Compound	Case	Functional	Remark	Result
W (110), bare	reaction Ta(NtBu)(NMe2)3 → C10H26N4Ta* + H* (by C-H scission; Ta(NtBu)(NMe2)3 = (tert-butylimido)tris(dimethylamido)tantalum) at a full inhibitor layer of aniline (bound by aniline → C6H6N* + ½ H2; 2.7 per nm²), 1.48 nm² supercell, gas pressure 10 Pa	transition-state theory on rev-vdW-DF2//r2SCAN+rVV10	not checked against measurements; an unconfirmed saddle; the inhibitors move aside, over an unknown barrier; with estimated vibrations	k$_{B}$ T² d ln k/dT for the reaction from the adsorbed state at 250 °C 0.97 eV; log10 of the surface reaction rate constant relative to the adsorbed state, k in s⁻¹, T = 250 °C -0.2; log10 of the reaction probability per impingement at T = 250 °C -12.9
bare TiN(100) slab	reaction Ru(tmm)(CO)3 → Ru(tmm)(CO)2* + CO* (Ru(tmm)(CO)3 = tricarbonyl(trimethylenemethane)ruthenium) at a full inhibitor layer of iodoethane (bound by EtI → C2H5* + I*; 1.7 per nm²), less one molecule per cell,, 1.78 nm² supercell, gas pressure 10 Pa	transition-state theory on rev-vdW-DF2//r2SCAN+rVV10	not checked against measurements; an unconfirmed saddle; its electronic state is in doubt; with estimated vibrations	k$_{B}$ T² d ln k/dT for the reaction from the adsorbed state at 250 °C 0.76 eV; log10 of the surface reaction rate constant relative to the adsorbed state, k in s⁻¹, T = 250 °C 5.8; common logarithm of the rate coefficient for the reverse process (per second) at 250 °C -0.4; log10 of the site-normalised forward rate (s⁻¹) at 250 °C, reverse step neglected -0.8
amorphous SiO2 with 4.1 OH per nm²	reaction O-H* + MoCl5 → O-MoCl4* + HCl at a full inhibitor layer of (dimethylamino)dimethyl(octyl)silane (bound by SiMe2(nOct)(NMe2) + H* → SiC10H23* + C2H7N; 2.8 per nm²), less one molecule per cell,, 1.45 nm² cell, gas at 10 Pa	transition-state theory on HSE06-D3(BJ)//r2SCAN+rVV10	not checked against measurements; one patch of a glass that a learned potential made; the reference layer relaxed to a lower form; the slab has a lower form; with estimated vibrations	k$_{B}$ T² d ln k/dT for the reaction from the adsorbed state at 400 °C 0.51 eV; log10 of the surface reaction rate constant relative to the adsorbed state, k in s⁻¹, T = 400 °C 6.8; common logarithm of the rate coefficient for the reverse process (per second) at 400 °C 9.9; log10 of the reaction probability per impingement at T = 400 °C -5.2
bare Ru(0001)	reaction Ru(EtCp)2 → C14H17Ru* + H* (by C-H scission; Ru(EtCp)2 = bis(ethylcyclopentadienyl)ruthenium) at a full inhibitor layer of phenylphosphonic acid (bound by PhPO3H2 → PC6H6O3* + ½ H2; 1.9 per nm²), less one molecule per cell,, 1.57 nm² cell, gas at 10 Pa	transition-state theory on optB88-vdW//r2SCAN+rVV10	not checked against measurements; with estimated vibrations	k$_{B}$ T² d ln k/dT for the reaction from the adsorbed state at 250 °C 0.14 eV; log10 of the surface reaction rate constant relative to the adsorbed state, k in s⁻¹, T = 250 °C 11.7; common logarithm of the rate coefficient for the reverse process (per second) at 250 °C 6.8; log10 of the reaction probability per impingement at T = 250 °C 0.0
a-HfO$_{2}$ with 6.7 F/nm²	reaction [C4H9S]* + MoCl5 → Cl* + [C4H9S]MoCl4 at a full inhibitor layer of butanethiol (bound by BuSH + F* → C4H9S* + HF; 4.2 per nm²), less one molecule per cell,, 1.19 nm² supercell, gas pressure 10 Pa	transition-state theory on rev-vdW-DF2//r2SCAN+rVV10	not checked against measurements; from a constrained structure, not a true saddle; one patch of a glass that a learned potential made; the slab has a lower form; the top may be a constrained point on the way into the layer; with estimated vibrations	k$_{B}$ T² d ln k/dT for the reaction from the adsorbed state at 400 °C 0.54 eV; log10 of the surface reaction rate constant relative to the adsorbed state, k in s⁻¹, T = 400 °C 9.2; common logarithm of the rate coefficient for the reverse process (per second) at 400 °C 7.9; log10 of the reaction probability per impingement at T = 400 °C -3.3
Cu (100), bare	reaction HfCp(NMe2)3 → Hf(C5H5)(NMe2)2* + NMe2* (HfCp(NMe2)3 = (cyclopentadienyl)tris(dimethylamido)hafnium), 1.01 nm² supercell, gas pressure 10 Pa	transition-state theory on rev-vdW-DF2//r2SCAN+rVV10	this method missed its lab check on sticking probabilities; crowded by its periodic images; the adsorbed molecule has a nearly broken bond	k$_{B}$ T² d ln k/dT for the reaction from the adsorbed state at 250 °C 0.76 eV; log10 of the surface reaction rate constant relative to the adsorbed state, k in s⁻¹, T = 250 °C 2.5; log10 of the site-normalised forward rate (s⁻¹) at 250 °C, reverse step neglected -1.4